Computed values

formula & system & functional & remark & result \\
\hline
SiO2 on 4H-SiC(1-100) & Si atom (bonded to 3 C at 1.89 to 1.97 Å and 1 Si at 2.59 Å; 1.9 Å from the defect's centre; 1.9 Å into the 4H-SiC from the interface) at a C vacancy (charge -2; 3.7 Å into the 4H-SiC from the interface) in a stack & PBEsol ΔSCF on HSE06 geometries & atoms' shifts narrowly missed their lab check; one small model of the interface; the frozen core made Si's shifts 12% too large in test molecules & Si 2p core-level shift relative to the mean binding energy inside defect-free 4H-SiC -1.74 eV; Si 2p ΔBE (initial-state part, ref. mean BE inside 4H-SiC without the defect) -1.45 eV; screening contribution to the Si 2p binding-energy shift, referenced to the average peak position inside the 4H-SiC without the defect -0.29 eV \\
SiO2-covered Si(001) & Si atom (bonded to 3 O at 1.64 to 1.69 Å and 1 S at 2.00 Å; bonded to the added S; 3.1 Å into the amorphous SiO2 from the interface) at a Si dangling bond (backed by three O) with added S (charge -1; 2.9 Å into the amorphous SiO2 from the interface) in a stack & HSE06 ΔSCF & atoms' shifts narrowly missed their lab check; one small model of the interface; the frozen core made Si's shifts 12% too large in test molecules & defect-induced shift in the Si 2p binding energy of the same atom -1.54 eV \\
HfO2 on SiO2 (both amorphous) & Si atom (bonded to 4 O at 1.61 to 1.66 Å; bonded to the added O; 0.9 Å into the amorphous SiO2 from the interface) at interstitial O (charge -2; 0.3 Å into the amorphous SiO2 from the interface) in a stack & r²SCAN ΔSCF on HSE06 geometries & atoms' shifts narrowly missed their lab check; one small model of the interface; includes a wider rearrangement of the stack; atoms move off their sites; the frozen core made Si's shifts 12% too large in test molecules & defect-induced shift in the Si 2p binding energy of the same atom -0.45 eV \\
Si4O5N2 on Si(001) & Si atom (bonded to 3 O at 1.64 to 1.66 Å and 1 Si at 2.48 Å; 1.3 Å from the defect's centre; 4.2 Å into the amorphous Si4O5N2 from the interface) at an O vacancy (charge 0; 4.2 Å into the amorphous Si4O5N2 from the interface) in a stack & r²SCAN ΔSCF on HSE06 geometries & atoms' shifts narrowly missed their lab check; one small model of the interface; the frozen core made Si's shifts 12% too large in test molecules; includes this model's interface dipole & Si 2p core-level shift relative to the mean binding energy inside defect-free Si 3.48 eV \\